DFT results

hybrid DFT (HSE06) run on Al2Hf5N3 (No. 166), -1% strain applied along the [11-20] axis finished: theoretical band gap = 0.0 eV
hybrid DFT (HSE06) run on Na2CsSb (No. 166) finished: theoretical band gap = 0.9 eV
HSE12s run on Zr2S (P63/mmc), at 7.5 GPa finished: theoretical band gap = 0.0 eV
DFT (r2SCAN) run on MoMn2S2Se4 (No. 156) finished: theoretical band gap = 0.0 eV
hybrid DFT (HSE06) run on Ta2TiSi3C6 (P3m1), +3% biaxial strain in the (11-20) plane finished: theoretical band gap = 0.0 eV
HSE06+D3(BJ) run on PtSnTi2S8 (No. 10), +1% biaxial strain parallel to (001), zero out-of-plane strain finished: theoretical band gap = 0.5 eV
DFT (PBEsol) run on Cd5S3SeTe (No. 160), P = 2 GPa finished: theoretical band gap = 0.0 eV
TASK run on BiSH (No. 156) finished: theoretical band gap = 0.5 eV
hybrid DFT (HSE06) run on Cd2Si (No. 225) finished: theoretical band gap = 0.0 eV
r2SCAN+SOC run on BiIn5Au6 (No. 155), +1.5% strain applied along the [1-100] axis finished: theoretical band gap = 0.0 eV
DFT (LDA) run on C3Si (No. 44) finished: theoretical band gap = 0.0 eV
HSE12 run on NbHfGe2 (No. 187), P = 5 GPa finished: theoretical band gap = 0.0 eV